We ran DFT (PBEsol) on Ga3Al11ZnP6As9 [#8] and found that its theoretical widest gap near the Fermi level is 1.309 eV and its theoretical gap between filled and empty levels is 0.000 eV.
When Pb7S2Se2Te3 [#12] is calculated with HISS, the theoretical widest gap near the Fermi level is 1.042 eV and the theoretical gap between filled and empty levels is 1.042 eV.